Simulation summary

With OFR2, we obtain for trigonal Sb$_{2}$NaTe$_{4}$ (space group P3m1) (remark: doubtful: it includes the strain energy of another functional's geometry) a formation energy from the elements of -0.11 eV/atom.
Calculations on rhombohedral Ge$_{2}$S$_{3}$H$_{2}$ (space group R$\bar{3}$) (external pressure of 3 GPa) with rev-vdW-DF2 yield an average volume per atom of 17.8 Å³/atom.
Calculations on monoclinic La$_{5}$Sn$_{2}$O$_{12}$ (space group C2/m) with r²SCAN yield a lattice parameter along the a axis of 13.10 Å, a unit-cell parameter b of 6.215 Å, a unit-cell edge length c of 7.754 Å, a crystal density of 6.187 g/cc, an average nearest-neighbor distance of 2.237 Å and a lattice angle β of the conventional cell of 107.1 degrees.
Calculations on hexagonal AgNiS$_{2}$ (space group P6$_{3}$/mmc) (+1.5% (0001) biaxial strain) with r²SCAN yield a N(E) within ~0.2 eV of E$_{F}$ of 0.686 states/eV per atom, a strain energy per atom of 3.339 meV/atom and a mean in-plane normal stress in the tension-positive convention of 2.101 GPa.
Calculations on monoclinic CaFeNiSi$_{2}$ (space group C2) with HSE06 yield a calculated E$_{g}$ of 0.00 eV.
With WC, we obtain for orthorhombic Sr$_{2}$CoAuIn$_{4}$ (space group Amm2) an average volume per atom of 24.1 Å³/atom.
Calculations on orthorhombic C$_{4}$H$_{12}$Si (space group Pnma) (external pressure of 8 GPa) with r2SCAN+D4 yield a harmonic mean of the directional hole effective masses of 1.292 mₑ.
Calculations on tetragonal AgPbSeF (space group P4/nmm) with GGA-PBEsol yield a Debye temperature (elastic) of 207.7 K.
With r2SCAN+SOC, we obtain for cubic CePt$_{4}$In (space group F$\bar{4}$3m) (+2% (001) biaxial strain) a N(E) within ~0.2 eV of E$_{F}$ of 0.902 states/eV per atom.
Calculations on orthorhombic Co$_{8}$ZnInAl$_{6}$ (space group Fmmm) with optPBE-vdW (remark: doubtful: it includes the strain energy of another functional's geometry) yield a formation energy from the elements of -0.40 eV/atom.
In experiments on unstrained SiC (75R, R3m), a = 3.08, c = 188.9 Å. In experiments on unstrained SiC (phase not stated), the density is 3.21 g/cm³ (300 K). Calculations on 87R-silicon carbide (+2.4% (0001) biaxial strain) with HSE06 yield a lattice parameter along the a axis of 3.147 Å, a unit-cell edge length c of 217.7 Å, a crystal density of 3.102 g/cc, an average nearest-neighbor distance of 1.891 Å, a shortest Si–neighbor distance in the first coordination shell of 1.888 Å and a maximum distance from Si to its first-shell neighbors of 1.919 Å.
Calculations on rhombohedral V$_{2}$WCr$_{2}$ (space group R$\bar{3}$m) with RPA@r2SCAN yield a formation energy from the elements of -0.03 eV/atom.